Simulation summary

rev-vdW-DF2 run on α-cristobalite SiO2(101) with 4.9 single silanols per nm², band of the free O-H stretch of weakly hydrogen-bonded OH2 bonded to Y (one mode per cell) at the reacting site after the step Y-O-H* + HfCl4 → Y-O-HfCl3* + HCl (earlier: YCp3 binds at O-H and loses Cp as CpH, then H2O replaces the grafted group's Cp with OH, releasing CpH (twice)), 1.6 nm² cell (remark: one OH had gained or lost an atom beforehand, which the equation doesn't show; the product may have lower forms) finished: mean length of the stretching bonds = 0.976 Å